r2SCAN+rVV10//rev-vdW-DF2 gives the reaction Ru(PhEt)(chd)* → Ru(cyclo[CH2CHCHCHCHCH])(PhEt)* + H* on Ru(0001) precovered with 7.5 NH per nm² (1.59 nm² cell, PhEt: ethylbenzene, chd: 1,3-cyclohexadiene) (remark: the same calculation in rev-vdW-DF2 missed its lab check on clean surfaces' barriers) an intrinsic activation energy of the surface step, from the adsorbed reactant of 0.72 eV.
optB88-vdW//rev-vdW-DF2 gives cleavage of hydrogen from surface-bound CHOH, with HCO and H both staying adsorbed, on θ-CuAl$_{2}$(001) terminated by aluminum (remark: the same calculation in rev-vdW-DF2 missed its lab check) an intrinsic activation energy of the surface step, from the adsorbed reactant of 0.78 eV.
r2SCAN+rVV10//rev-vdW-DF2 gives *Mo(PF$_{3}$)$_{2}$ → *Mo(PF$_{3}$) + *PF$_{3}$ on the Si-terminated (110) facet of Mo$_{3}$Si (remark: the same calculation in rev-vdW-DF2 missed its lab check) an intrinsic activation energy of the surface step, from the adsorbed reactant of 1.36 eV.
rev-vdW-DF2 predicts that the splitting of adsorbed NHN into adsorbed N$_{2}$ and one hydrogen adatom on the nitrogen-terminated (10-11) plane of epsilon-phase TaN (remark: this method missed its lab check) has an intrinsic activation energy of the surface step, from the adsorbed reactant of 1.31 eV.
r2SCAN+rVV10//rev-vdW-DF2 predicts that CH$_{3}$CH$_{2}$C(O)CHCHCHCHCH* → CH$_{3}$CH$_{2}$C(O)CHCHCCHCH* + H* on Mo(110) (remark: the same calculation in rev-vdW-DF2 missed its lab check) has an intrinsic activation energy of the surface step, from the adsorbed reactant of 0.43 eV.
RPBE//rev-vdW-DF2 gives the reaction CH3CC* → CH3* + C2* on Al-terminated RuAl(100) an intrinsic activation energy of the surface step, from the adsorbed reactant of 1.29 eV.
RPBE//rev-vdW-DF2 gives the reaction Ta(C2H4)Br4* → TaBr4* + C2H4* on Al-terminated Al3Ta(110) an intrinsic activation energy of the surface step, from the adsorbed reactant of 0.51 eV.
r2SCAN+rVV10//rev-vdW-DF2 predicts that splitting of chemisorbed Si$_{3}$H$_{8}$ into adsorbed SiH$_{3}$SiHSiH$_{3}$ and a hydrogen adatom on Si-terminated C54-type TiSi$_{2}$(111) (remark: the same calculation in rev-vdW-DF2 missed its lab check; it probably has a faster way to split) has an intrinsic activation energy of the surface step, from the adsorbed reactant of 0.06 eV and a transition-state energy relative to the gas-phase reactant of -0.76 eV.